## amorphous In-Ga oxide (In:Ga = 1:2), O atom (bonded to 2 In and 2 Ga at 1.85 to 2.37 Å), defect-free, quenched sample 3
r²SCAN with semicore states results
remark: such values missed their lab check; a learned potential made the glass; the sign means little, as η is near 1
¹⁷O quadrupole coupling constant (C_Q): 1.75 MHz

## amorphous ternary oxide containing indium and zinc in a mole ratio of 1 to 3, O atom (bonded to 1 In and 3 Zn; 3.14 Å from the defect) at an O vacancy with one H 3.2 Å away (charge -1; as H on metal; the missing O was bonded to 4 Zn; the metals nearest to the vacant site are Zn at 1.5 Å, Zn at 1.6 Å, Zn at 2.0 Å, Zn at 2.7 Å and Zn at 3.2 Å)
LAK on r²SCAN geometries results
remark: such values missed their lab check; a learned potential made the glass; it may ionize in a larger cell; metals trap two of the electrons, and in HSE06 such forms are almost never as stable as charge +1
¹⁷O quadrupole coupling constant (C_Q): 1.63 MHz

## a-InGaZnO (In:Ga:Zn = 3:2:1), O atom (bonded to 1 In and 3 Ga; to 3 Ga without the defect; 2.56 Å from the defect) at interstitial H (charge +1; as a hydroxyl; nearest metals Ga at 2.4 Å, Ga at 2.6 Å, Ga at 2.6 Å, In at 2.6 Å and In at 2.9 Å)
r2SCAN results
remark: such values missed their lab check; a learned potential made the glass
¹⁷O quadrupole coupling constant (C_Q): 3.95 MHz
η (EFG): 0.85

## amorphous ternary oxide containing indium and zinc in a mole ratio of 5 to 1, O atom (bonded to 3 In and 1 Zn; 3.92 Å from the defect) at two interstitial H from a split H2 (charge 0; as one H on metal and a hydroxyl; the metals nearest to either H are In at 1.8 Å, Zn at 2.3 Å, Zn at 2.4 Å, In at 2.8 Å and In at 2.8 Å)
HSE06 on r²SCAN geometries results
remark: such values missed their lab check; a learned potential made the glass
¹⁷O quadrupole coupling constant (C_Q): -2.19 MHz

## amorphous In-Ga-Zn oxide (In:Ga:Zn = 1:4:1), O atom (bonded to 3 Ga at 1.81 to 2.12 Å), defect-free, quenched sample 4
r²SCAN with semicore states results
remark: such values missed their lab check; a learned potential made the glass
¹⁷O quadrupole coupling constant (C_Q): 3.18 MHz

## a-InGaZnO (In:Ga:Zn = 2:1:2), O atom (bonded to 1 In and 3 Zn; 3.30 Å from the defect) at interstitial H (charge -1; as a hydroxyl; nearest metals Zn at 2.6 Å, In at 2.6 Å, In at 2.9 Å, In at 2.9 Å and In at 3.0 Å)
HSE06 on r²SCAN geometries results
remark: such values missed their lab check; a learned potential made the glass; it may ionize in a larger cell; metals trap two of the electrons, and in HSE06 such forms are almost never as stable as charge +1
¹⁷O quadrupole coupling constant (C_Q): 1.56 MHz

## amorphous ternary oxide containing indium and gallium in a mole ratio of 3 to 1, O atom (bonded to 3 In and 1 Ga; 3.74 Å from the defect) at interstitial H (charge +1; as a hydroxyl; nearest metals In at 2.6 Å, In at 2.6 Å, In at 2.6 Å, In at 2.8 Å and In at 3.2 Å)
HSE06 on r²SCAN geometries results
remark: such values missed their lab check; a learned potential made the glass; includes a lasting rearrangement of the glass
¹⁷O quadrupole coupling constant (C_Q): 2.73 MHz

## a-InGaZnO (In:Ga:Zn = 1:3:6), O atom (bonded to 1 In, 1 Ga and 2 Zn; 3.70 Å from the defect) at an O vacancy (charge +2; the missing O was bonded to 1 Ga and 2 Zn; nearest metals Zn at 2.3 Å, Zn at 2.4 Å, Zn at 2.9 Å, Ga at 3.0 Å and Ga at 3.1 Å)
r2SCAN results
remark: such values missed their lab check; a learned potential made the glass; includes a lasting rearrangement of the glass; the sign means little, as η is near 1
¹⁷O quadrupole coupling constant (C_Q): -1.97 MHz
η (EFG): 0.99

## amorphous ternary oxide containing indium and zinc in a mole ratio of 1 to 5, O atom (bonded to 2 In and 2 Zn; 3.12 Å from the defect) at an O vacancy (charge +2; the missing O was bonded to 2 In and 2 Zn; nearest metals In at 2.2 Å, Zn at 2.2 Å, In at 2.4 Å, Zn at 2.5 Å and Zn at 3.2 Å)
r2SCAN results
remark: such values missed their lab check; a learned potential made the glass; the structure isn't a minimum in HSE06
¹⁷O quadrupole coupling constant (C_Q): 2.26 MHz
η (EFG): 0.51

## amorphous In-Ga-Zn oxide (In:Ga:Zn = 10:1:1), O atom (bonded to 4 In at 2.07 to 2.28 Å), defect-free, quenched sample 7
LAK on r²SCAN geometries results
remark: such values missed their lab check; a learned potential made the glass
¹⁷O quadrupole coupling constant (C_Q): -2.24 MHz

## a-InGaZnO (In:Ga:Zn = 2:1:3), O atom (bonded to 1 In, 1 Ga and 2 Zn; 2.44 Å from the defect) at an O vacancy holding two H (charge 0; as two H on metals; the missing O was bonded to 3 In and 1 Zn; nearest metals In at 2.0 Å, In at 2.1 Å, Zn at 2.5 Å, In at 2.6 Å and Zn at 3.2 Å)
r2SCAN results
remark: such values missed their lab check; a learned potential made the glass
¹⁷O quadrupole coupling constant (C_Q): 1.82 MHz
η (EFG): 0.86

## amorphous ternary oxide containing indium and gallium in a mole ratio of 1 to 1, O atom (bonded to 2 In and 1 Ga at 1.85 to 2.13 Å) (the higher in coupling of 2 such), pristine, quenched model 8
LAK on r²SCAN geometries results
remark: such values missed their lab check; a learned potential made the glass
¹⁷O quadrupole coupling constant (C_Q): 4.68 MHz